H-terminated Ge(110), reaction SiH3(g) + H* → SiH4(g) (abstraction by a radical) at a surface Ge atom, 1.36 nm² supercell by r2SCAN+rVV10 (remark: not checked against measurements) => reaction energy (from the separated reactants to the separated products) -0.82 eV, reaction energy (from the separated reactants to the adsorbed products, before desorption) -0.97 eV, desorption energy of the gaseous product 0.15 eV
aqueous oxidation of the Si-B bond of SiH2(OH)-BH3⁻ (a cluster model of boron-doped silicon) by H2O2, single-step oxidation in 1 M etchant, 3 extra water molecules treated explicitly by ωB97M-V/SMD//B3LYP-D4 (remark: this method missed its lab check; B3LYP-D4 and ωB97M-V disagree, so the saddle may be misplaced; probably too high, as this functional overestimates saddles with a long O-O bond) => gas-phase electronic part of the Gibbs energy barrier at 25 °C -22.9 kJ/mol, continuum solvation part of the Gibbs energy barrier at 25 °C 111.3 kJ/mol, zero-point part of the Gibbs energy barrier at 25 °C 4.5 kJ/mol, thermal enthalpy part of the Gibbs energy barrier at 25 °C -1.8 kJ/mol, entropic (-TΔS) part of the Gibbs energy barrier at 25 °C 52.6 kJ/mol
glassy InGaZnO₄, In atom (bonded to 5 O; 3.04 Å from the defect) at interstitial H (charge -1; as a hydroxyl; nearest metals Ga at 2.3 Å, In at 2.4 Å, Ga at 2.4 Å, Ga at 2.6 Å and In at 3.0 Å) by r2SCAN meta-GGA (remark: such values missed their lab check, which had only other elements; a learned potential made the glass; metals trap two of the electrons, and in HSE06 such forms are almost never as stable as charge +1; includes a lasting rearrangement of the glass) => quadrupole coupling C_Q of ¹¹⁵In -173 MHz, field-gradient asymmetry η 0.85
PbTe (Fm-3m), coherent twin boundary through the cations on (111) by PBEsol on r2SCAN geometries (remark: not checked against measurements) => fault energy 188 mJ/m²
pair of neutral Ge and I atoms in vacuum, head-on approach along the lowest potential curve found, at the stated c.m. energy by scalar-relativistic r2SCAN (remark: not checked against measurements) => distance of closest approach (at 1 eV) 1.927 Å, distance of closest approach (at 3 eV) 1.847 Å, distance of closest approach (at 10 eV) 1.675 Å, distance of closest approach (at 30 eV) 1.444 Å, distance of closest approach (at 100 eV) 1.151 Å, distance of closest approach (at 300 eV) 0.904 Å
decomposition of surface-bound SiH₂ to surface-bound SiH and hydrogen adatom on Mo(111) by optB88-vdW//rev-vdW-DF2 (remark: not checked against measurements) => reaction energy (each species adsorbed separately) -0.32 eV
gas-phase dissociative ionization e⁻ + ZnEt2(py) → ZnEt(py)⁺ + C2H5 + 2 e⁻, py: pyridine by PBE0-D3(BJ)//ωB97X-D3(BJ) (remark: not checked against measurements) => thermochemical threshold energy at 0 K 7.27 eV
Al(CH3)2Cp adsorbed on Al-terminated RuAl(100) by r2SCAN+rVV10//rev-vdW-DF2 (remark: the same calculation in rev-vdW-DF2 missed its lab check on binding energies) => harmonic free energy of adsorption at 10 Pa (200 °C) -0.10 eV, harmonic free energy of adsorption at 10 Pa (300 °C) 0.22 eV, harmonic free energy of adsorption at 10 Pa (400 °C) 0.53 eV
W (Im-3m), in tension along [111], other stresses relaxed by r2SCAN meta-GGA => true tensile stress (at 30% tensile strain) 41.1 GPa
pair of neutral Mg and Xe atoms in vacuum, putative electronic ground state by scalar-relativistic r2SCAN => highest occupied orbital energy (1.1 Å apart) -3.01 eV, highest occupied orbital energy (1.2 Å apart) -3.08 eV, highest occupied orbital energy (1.3 Å apart) -3.17 eV, highest occupied orbital energy (1.4 Å apart) -3.24 eV, highest occupied orbital energy (1.5 Å apart) -3.29 eV, highest occupied orbital energy (1.6 Å apart) -3.31 eV
amorphous phase of In-Ga-Zn-O with 2:1:2 cation stoichiometry, In atom (bonded to 6 O at 2.10 to 2.35 Å), pristine, quenched model 4 by LAK on r2SCAN geometries (remark: such values missed their lab check, which had only other elements; a learned potential made the glass) => quadrupole coupling C_Q of ¹¹⁵In 176 MHz
carbon (C) (Fd-3m), Si interstitial by r2SCAN meta-GGA => Bader charge of the Si atom (defect charge +1) 3.06 e, Bader charge of the Si atom (defect charge -1) 3.13 e, Bader charge of the Si atom (defect charge -2) 3.14 e
elemental rhodium (Rh) (Fm-3m), S interstitial by r2SCAN + defect scattering theory => residual resistivity in the dilute limit 3.83 μΩ cm per at.%
first transition state in the aqueous cleavage of the Si-C bond of Si(OSiH3)3-CH3 (a cluster model of a low-k organosilicate) by water (helped by ethylenediamine), 3 further explicit waters, etchant at 1 mol/L, associative path; at this point: Si-O forms and H transfer by B3LYP-D4/C-PCM => Si-C distance (bond to the leaving group) 1.862 Å, magnitude of the imaginary frequency 386 cm-1, Si-O distance (forming bond) 2.090 Å, angle between the forming bond and the bond to the leaving group 85 degrees
TaH(CH₃)₃Cl* + H* -> Ta(CH₃)₃Cl* + H₂* step on the Al-terminated Al₃Ta(110) slab by r2SCAN+rVV10//rev-vdW-DF2 (remark: the same calculation in rev-vdW-DF2 missed its lab check; the saddle is only one stage's, and another may be higher; DFT didn't follow the whole path) => activation barrier from the separately adsorbed reactants 0.94 eV
the reaction CH3CH* → CH3C* + H* on N/Ti-terminated TiN(100) by optB88-vdW//rev-vdW-DF2 (remark: not checked against measurements) => reaction energy (each species adsorbed separately) 0.74 eV